Calculated properties

Sc3AlN4 (R-3m), +1% biaxial strain in the (0001) plane; DFT (PBEsol); lattice constant a 3.128 Å; lattice constant c 30.04 Å; density 4.265 g/cm³; mean distance to the nearest neighbour 2.186 Å; shortest distance from Sc to its first shell of neighbours 2.219 Å; longest distance from Sc to its first shell of neighbours 2.224 Å
Cu2Al2Se3Te (C2); r2SCAN meta-GGA; lattice constant a 12.59 Å; lattice constant b 5.706 Å; lattice constant c 5.712 Å; density 4.927 g/cm³; mean distance to the nearest neighbour 2.434 Å; β of the conventional cell 116.3 °
InGaSSe (Cm); r²SCAN+D3(BJ); lattice constant a 10.96 Å; lattice constant b 3.812 Å; lattice constant c 4.843 Å; density 5.162 g/cm³; mean distance to the nearest neighbour 2.455 Å; β of the conventional cell 109.9 °
RaSrO2 (R-3m); r2SCAN meta-GGA; lattice constant a 3.834 Å; lattice constant c 19.02 Å; density 7.112 g/cm³; mean distance to the nearest neighbour 2.683 Å; mean distance from O to its 6 nearest neighbours 2.725 Å
CaCuNiP2 (I-4m2); r2SCAN meta-GGA; lattice constant a 3.927 Å; lattice constant c 9.484 Å; density 5.092 g/cm³; mean distance to the nearest neighbour 2.440 Å
L12 ZrAl3 (Pm-3m), at 6 GPa; r2SCAN meta-GGA; lattice constant a 4.019 Å; density 4.404 g/cm³; mean distance to the nearest neighbour 2.842 Å; shortest distance from Zr to its first shell of neighbours 2.842 Å; longest distance from Zr to its first shell of neighbours 2.842 Å; change in volume -4.780 % [experimental value: ZrAl3 (L1_2, Pm-3m) at ambient pressure: a = 4.08 Å; ZrAl3 (tetragonal, I4/mmm) at ambient pressure: density = 4.1 g/cm³]
W2MoC3 (Cm); r2SCAN meta-GGA; lattice constant a 7.581 Å; lattice constant b 2.912 Å; lattice constant c 5.784 Å; density 13.31 g/cm³; mean distance to the nearest neighbour 2.194 Å; β of the conventional cell 102.4 °
In4Ga3P3As4 (R3m); r2SCAN meta-GGA; lattice constant a 4.123 Å; lattice constant c 70.96 Å; density 5.061 g/cm³; mean distance to the nearest neighbour 2.481 Å
BiTeF (P3m1), +1.6% uniaxial strain along [11-20]; HSE06+D3; lattice constant a 4.171 Å; lattice constant c 5.049 Å; density 7.688 g/cm³; mean distance to the nearest neighbour 2.674 Å; shortest distance from F to its first shell of neighbours 2.518 Å; longest distance from F to its first shell of neighbours 2.546 Å
Nb2Pt (I4/mcm), at 12 GPa; r2SCAN meta-GGA; lattice constant a 6.281 Å; lattice constant c 5.131 Å; density 12.50 g/cm³; mean distance to the nearest neighbour 2.653 Å; shortest distance from Nb to its first shell of neighbours 2.697 Å; longest distance from Nb to its first shell of neighbours 2.709 Å
K2MgGeTe4 (I-42m); r2SCAN meta-GGA; lattice constant a 8.660 Å; lattice constant c 7.179 Å; density 4.229 g/cm³; mean distance to the nearest neighbour 2.886 Å
GaBP2 (P-4m2), +1.2% biaxial strain in the (110) plane; DFT (PBEsol); lattice constant a 3.477 Å; lattice constant c 5.193 Å; density 3.769 g/cm³; mean distance to the nearest neighbour 2.113 Å; shortest distance from P to its first shell of neighbours 2.050 Å; longest distance from P to its first shell of neighbours 2.303 Å
Na2ThBr6 (P-31m); r²SCAN+D3(BJ); lattice constant a 7.334 Å; lattice constant c 6.371 Å; density 4.238 g/cm³; mean distance to the nearest neighbour 2.874 Å; mean distance from Br to its 3 nearest neighbours 2.919 Å
2H-WTe2 (P63/mmc), -1.6% uniaxial strain along [0001]; r²SCAN+rVV10; lattice constant a 3.543 Å; lattice constant c 13.99 Å; density 9.587 g/cm³; mean distance to the nearest neighbour 2.722 Å; shortest distance from Te to its first shell of neighbours 2.722 Å; longest distance from Te to its first shell of neighbours 2.722 Å [experimental value: unstrained WTe2 (Pmn21): density = 9.43 g/cm³]
Al2CO (R-3m), +0.75% biaxial strain in the (10-10) plane; r2SCAN meta-GGA; lattice constant a 3.058 Å; lattice constant c 29.43 Å; density 3.408 g/cm³; mean distance to the nearest neighbour 1.953 Å; shortest distance from Al to its first shell of neighbours 1.900 Å; longest distance from Al to its first shell of neighbours 2.205 Å [experimental value: unstrained Al2CO (wurtzite type, P63mc): density = 3.09 g/cm³ (X-ray density, x-ray diffraction)]
ScAlN2 (R-3m), at 10 GPa; r2SCAN meta-GGA; lattice constant a 3.000 Å; lattice constant c 14.58 Å; density 4.380 g/cm³; mean distance to the nearest neighbour 2.088 Å; shortest distance from N to its first shell of neighbours 2.057 Å; longest distance from N to its first shell of neighbours 2.178 Å